First-principles data

(11-20)-oriented HgCdSe2 surface in P3m1, No. 156, 8.8 Å film; DFT-PBE; surface energy σ 0.16 J/m²
(11-20)-oriented VBC surface in P-6m2, No. 187, 5.5 Å film; DFT-PBE (remark: doubtful: it includes the strain energy of another functional's geometry); surface energy σ 1.46 J/m²
Ni2GeSi in Pmc21, (010) surface, 5.7 Å film; DFT-PBE; surface energy σ 1.86 J/m²
(010)-oriented Li2HfO3 surface in C2/c, No. 15, 8.9 Å film; rSCAN (remark: doubtful: it includes the strain energy of another functional's geometry); surface energy σ 2.79 J/m²
InTe in I4/mcm, (101) surface, 5.4 Å film; DFT-PBEsol; surface energy σ 0.22 J/m²
(110)-oriented CoCuAl surface in F-43m, No. 216, 5.8 Å film; DFT-PBE (remark: doubtful: it includes the strain energy of another functional's geometry); surface energy σ 1.44 J/m²
(010)-oriented TiPdSi2 surface in Pmc2_1, No. 26, 14.3 Å film; PET-OMAD-S (machine-learned potential); surface energy σ 1.46 J/m²
(11-20)-oriented GaAlNP surface in P3m1, No. 156, 7.0 Å film; DFT (LDA) (remark: doubtful: it includes the strain energy of another functional's geometry); surface energy σ 0.58 J/m²
(0001)-oriented dhcp Al surface, 4.6 Å film; DFT-r2SCAN; surface energy σ 0.86 J/m² [lab value: Al (Fm-3m): mean surface energy 0.98 J/m² (crystal-vapor)]
(001)-oriented cubic Na3SbSe4 surface, 7.4 Å film; DFT-PBE (remark: doubtful: it includes the strain energy of another functional's geometry); surface energy σ 0.14 J/m²
(010)-oriented Ta2O5 surface in Cmmm, No. 65, 13.1 Å film; LAK (remark: doubtful: it includes the strain energy of another functional's geometry); surface energy σ 0.80 J/m²
Na4ZnCdS4 in I222, (001) surface, 21.8 Å film; DFT-PBEsol; surface energy σ 0.32 J/m²
(11-20)-oriented CdBe4S3Se2 surface in R3m, No. 160, 3.6 Å film; DFT-r2SCAN; surface energy σ 0.30 J/m²
(100)-oriented CsAg3S2 surface in C2/m, No. 12, 7.3 Å film; DFT (LDA) (remark: doubtful: it includes the strain energy of another functional's geometry); surface energy σ 0.69 J/m²
(001)-oriented rutile-type IrO2 surface, 7.9 Å film; DFT (LDA); surface energy σ 3.34 J/m²
Ta2Mo in Fmmm, (001) surface, 13.6 Å film; SCAN (remark: doubtful: it includes the strain energy of another functional's geometry); surface energy σ 2.61 J/m²